DFT results

WC run on Al4Ga3As7 in R3m, 14% unlike-species pairs, R3m ordering (remark: doubtful: it includes the strain energy of another functional's geometry) finished: relative energy taking the R3m atomic ordering with 29% unlike-species pairs as zero = -0.954 meV atom⁻¹
DFT (LDA) run on Zn7S4Se3 in R3m, R3m order with 14% unlike pairs finished: relative energy taking the R3m atomic ordering with 29% unlike-species pairs as zero = -0.109 meV atom⁻¹